Calculated properties

| Compound | Space group | System | Theory | Result |
|---|---|---|---|---|
| ScCrAsO₆ | P4₂nm | - | r2SCAN+U | Curie point temperature 26 K; molecular-field ordering temperature 35 K; Θ_CW 35 K; magnon bandwidth W 20 meV; magnon stiffness 34 meV Å²; exchange stiffness 0.30 pJ/m |
| Ba4PdPt3 | Pmm2 | - | DFT (r2SCAN) | N(E_F) including spin-orbit coupling 0.09 per eV per atom |
| Nb₂MoSb | Ama2 | - | DFT (r2SCAN) | L* (CIELAB colour) 82; a* value -2; color parameter b* 4; C* value in CIELAB color space 4 |
| Rb₂FeSbF₆ | I4/mmm | 121Sb Mössbauer spectrum | DFT (r2SCAN) | antimony isomer shift referenced to InSb -8.47 mm/s; signed quadrupole coupling constant (QCC) of Sb 32.13 mm/s; main component V_zz of the EFG tensor at Sb -73.3 ×10²¹ V/m²; asymmetry parameter of the electric field gradient at Sb 0.01 |
| Mg₂Ag₂Au₃ | C2/m | - | DFT (r2SCAN) | imaginary part of the interband dielectric function at 0.5 eV 86; imaginary part of the interband dielectric function at 0.75 eV 79; imaginary part of the interband dielectric function at 1 eV 39; imaginary part of the interband dielectric function at 1.25 eV 26; imaginary part of the interband dielectric function at 1.5 eV 16; imaginary part of the interband dielectric function at 2 eV 7.9 |
| CaCuP₂O₇ | P2₁/c | - | r2SCAN shifted to the HSE06 gap | direct absorption onset at α = 1 μm⁻¹ 4.31 eV; calculated optical absorption onset relative to E_g 0.01 eV; direct absorption onset at α = 10 μm⁻¹ 5.23 eV; linear absorption coefficient (direct transitions, 589 nm) 0.00 per μm; ideal solar cell efficiency η (thickness L = 0.5 μm, direct absorption) 0.0 % |
| YScI6 | C2 | - | r2SCAN+rVV10 | hole effective mass at 19° from the c* axis 0.67 m_e; m* of holes at 19° from the a-axis 1.6 m_e; b-axis hole effective mass 3.4 m_e |
| La₂Pd₂In | P4/mbm | - | DFT (r2SCAN) | single-crystal elastic constant C11 100 GPa; single-crystal elastic constant C12 59.7 GPa; single-crystal elastic constant C13 63.2 GPa; single-crystal elastic constant C33 106 GPa; single-crystal elastic constant C44 34.7 GPa; single-crystal elastic constant C66 33.1 GPa |
| C3H8N10O | P-1 | - | r2SCAN+rVV10 | calculated energy gap 4.19 eV |
| Mn₃Fe₂W(PO₄)₆ | P1 | - | r2SCAN+U shifted to the HSE06 gap | calculated optical absorption onset relative to E_g 0.00 eV; direct absorption onset at α = 10 μm⁻¹ 1.72 eV; linear absorption coefficient (direct transitions, 589 nm) 4.1 per μm; ideal solar cell efficiency η (thickness L = 0.5 μm, direct absorption) 29.5 % |
| MgZr₄Ir₅ | P4/mmm | - | DFT (r2SCAN) | main component V_zz of the EFG tensor at Mg -0.01 ×10²¹ V/m² |
| CrN | I4₁md | - | DFT (r2SCAN) | plasma frequency 1.18 eV; √⟨v_F²⟩ 1.39 ×10⁵ m/s; electrical resistivity times electron MFP 54.9 ×10⁻¹⁶ Ω m²; minimum plasma frequency 0.96 eV; maximum Drude plasma frequency 1.28 eV; resistivity–mean free path product along the best axis 47.4 ×10⁻¹⁶ Ω m² |
| TlNiNpS₃ | P2₁/m | - | DFT (r2SCAN) | electron occupation of the 5f subshell per neptunium atom 4.0; mean energy of the filled neptunium 5f states measured from the Fermi level -0.99 eV; electron occupation of the 3p subshell per sulfur atom 4.6; mean energy of the filled sulfur 3p states measured from the Fermi level -3.41 eV |
| Pb₄HgBr₈ | C2/m | - | r2SCAN+rVV10 | Bader volume averaged over Pb sites 25.7 Å^3; Bader volume averaged over Hg sites 44.6 Å^3; Bader volume averaged over Br sites 37.7 Å^3 |
| Ag₅Ga₄ | Immm | - | DFT (r2SCAN) | E_f 0.05 eV/atom |
| CaNi₄SbP₂ | P4/mmm | - | DFT (r2SCAN) | real part ε_1 of the complex permittivity for 633 nm light 0.01; imaginary dielectric function ε_2(633 nm) 12 |
| Ba4AgP | P4/mmm | - | DFT (r2SCAN) | minimum barium–phosphorus bond distance d_min 3.35 Å; minimum barium–silver bond distance d_min 3.50 Å |
| La₄Ni | I4/m | - | DFT (r2SCAN) | optical absorption per unit volume of a small spherical particle in water between 400 and 700 nm 15 μm²/μm³; optical absorption per unit volume of a small spherical particle in water between 700 and 1350 nm 4.0 μm²/μm³ |
| CaLaTe₂ | P6₃/mmc | - | r2SCAN+rVV10 | density of electronic states at ε_F 0.12 per eV per atom |
| ErAuO₃ | P2₁/m | - | DFT (r2SCAN) | average electron effective mass 1.10 m_e |
| HfTaPd₆ | P6₃/mmc | - | DFT (r2SCAN) | product of resistivity and electron mean free path along the least favourable axis 52.6 ×10⁻¹⁶ Ω m² |
| CaNi₂B₂ | C2/c | - | DFT (r2SCAN) | single-crystal elastic constant C44 84.5 GPa; single-crystal elastic constant C55 80.9 GPa; single-crystal elastic constant C66 67.6 GPa; single-crystal elastic constant C15 -1.2 GPa; single-crystal elastic constant C25 -17.4 GPa; single-crystal elastic constant C35 4.7 GPa |
| Ca₂PdPtZn | Imm2 | - | DFT (r2SCAN) | E_f -0.83 eV/atom |
| MgPd₁₄Al | P4/mmm | - | DFT (r2SCAN) | average QTAIM charge of Mg 1.62 e; average QTAIM charge of Pd -0.25 e; average QTAIM charge of Al 1.82 e |
| CrSnSe₃ | R-3 | - | r2SCAN+rVV10 | average electron effective mass 0.55 m_e |
| RbKUO4 | I4mm | - | DFT (r2SCAN) | cell volume per atom 18.4 Å3/atom |
| AgZnF3 | P4/mbm | - | r2SCAN with spin–orbit coupling | VB spin splitting 0.00 meV; coefficient α of the SOC-induced valence-band spin splitting 0.00 eV Å; magnitude of the conduction-band spin splitting 0.00 meV; k-linear conduction-band spin-splitting coefficient 0.00 eV Å |
| TiNiRhIn | I-4m2 | - | DFT (r2SCAN) | density of electronic states at ε_F 0.33 per eV per atom |
| PrOI | P4/nmm | - | r2SCAN+rVV10 | single-crystal elastic constant C11 117 GPa; single-crystal elastic constant C12 27.7 GPa; single-crystal elastic constant C13 16.3 GPa; single-crystal elastic constant C33 26.8 GPa; single-crystal elastic constant C44 14.8 GPa; single-crystal elastic constant C66 43.2 GPa |
| CaHg3F8 | Pm-3m | - | r2SCAN shifted to the HSE06 gap with spin–orbit coupling | n(0) 1.69; ion-clamped dielectric constant 2.87; index of refraction n for 589 nm light 1.72; Abbe no. 38; direct absorption onset at α = 1 μm⁻¹ 4.51 eV; calculated optical absorption onset relative to E_g 1.14 eV |
| TiMnRuGa | F-43m | - | DFT (r2SCAN) | average QTAIM charge of Ti 1.27 e; average QTAIM charge of Mn 0.15 e; average QTAIM charge of Ru -1.31 e; average QTAIM charge of Ga -0.11 e |
| La₃Te₄Br | Pnma | - | hybrid DFT (HSE06) | calculated energy gap 0.48 eV |